First-principles data

compound	space group	method	ΔEf [eV atom⁻¹]
Cr2AlSbSe6	R3, #146	MACE-MPA-0 (machine-learned potential)	-0.51
ScNbCS	R3m	DFT (r2SCAN)	-1.25